| crystal | space group | method | mean m* of the heavier charge carrier (r²SCAN) [mₑ] |
|---|---|---|---|
| orthorhombic NaCuZrSe$_3$ | Pnma | a calculation of effective masses (r2SCAN on HSE06's structure, without spin-orbit coupling) | 0.98 |